Computed values

| compound | space group | system | theory | remark | substitution energy E_sub [eV] |
|---|---|---|---|---|---|
| C₅Ge₃Si₈ | No. 81 | N_C center (site 4 of 4), 1/10 substitution | MACE-MPA-0 (machine-learned potential) | - | -0.77 |
| tetragonal SrC2 | I4/mmm | Y substituting for Sr, 1 in 8 | r²SCAN | - | -0.17 |
| CdGaInSe₄ | No. 82 | Zn_Ga center, 1/5 substitution | r²SCAN | doubtful: it includes the strain energy of another functional's geometry | 1.20 |
| Si4CGe3 | Amm2 | P substituting for Ge (site 2 of 2), 1 in 12 | PET-MAD-S 1.6 (machine-learned potential) | - | -0.60 |